Simulation summary

According to r²SCAN, the (10-10) surface of TiP-type HfAs [P63/mmc] has a surface energy of 1.20 J/m².

At the r²SCAN level, ordered CuIn0.5Al0.5SeS (01-1) [P1] shows a surface energy of 0.49 J/m².

According to r²SCAN, the (016) surface of Ni4Ge3Si [P21/m] (no spin) has a surface energy of 1.54 J/m².

According to r²SCAN, Lu2UO6 (013) [Immm] has a surface energy of 1.01 J/m².

At the r²SCAN level, pyrochlore Sc2Ge2O7 (111) shows a surface energy of 1.60 J/m².

At the r²SCAN+rVV10 level, the (11-26) surface of Hg4ZnSe5 [R3m] shows a surface energy of 0.39 J/m².

According to r²SCAN+rVV10, AgPbI3 (061) [Cmc2_1] has a surface energy of 0.19 J/m².

According to r²SCAN, La2Pd6H (110) [Fm-3m] has a surface energy of 1.23 J/m².

At the r²SCAN level, the (131) surface of Ca2NiPd2 [Cmce] (no spin) shows a surface energy of 1.05 J/m².

According to r²SCAN, K2SnS3 (110) [P-1] has a surface energy of 0.17 J/m².

According to r²SCAN+rVV10, the (001) surface of HfTeO5 [C2/c] has a surface energy of 1.42 J/m².

At the r²SCAN level, L12 TiPd3 (221) shows a surface energy of 1.95 J/m².

At the r²SCAN+U level, the (010) surface of ZnMnSi2O6 [C2/c] shows a surface energy of 0.87 J/m².

At the r²SCAN level, Ba4Nb3O12 (11-20) [P6_3mc] shows a surface energy of 0.55 J/m².

According to r²SCAN+rVV10, CsZnI3 (131) [Cmc2_1] (remark: perhaps lowered by a distortion) has a surface energy of 0.20 J/m².

According to r²SCAN, the (100) surface of Mg2SnGeN4 [Pc] has a surface energy of 1.80 J/m².

According to r²SCAN, RbCd4Bi3 (001) [P4/mmm] has a surface energy of 0.18 J/m².

At the r²SCAN level, Sr3Mg7Ga4 (10-1) [C2/m] shows a surface energy of 0.79 J/m².

At the r²SCAN+rVV10 level, Sr2AlNbO6 (311) [Fm-3m] (remark: may be polar) shows a surface energy of 2.60 J/m².

According to r²SCAN+rVV10, the (102) surface of KGaTe2 [I-42d] has a surface energy of 0.36 J/m².

At the r²SCAN+rVV10 level, AgHg2BS4 (100) [Pmn2_1] shows a surface energy of 0.36 J/m².

At the r²SCAN level, BaAu3Cd2 (100) [Cmcm] shows a surface energy of 0.65 J/m².

According to r²SCAN+rVV10, La2O2Te (01-11) [P-3m1] has a surface energy of 0.59 J/m².

According to r²SCAN, MoNi5Cu2 (114) [I4/mmm] (nonmagnetic calculation) has a surface energy of 2.14 J/m².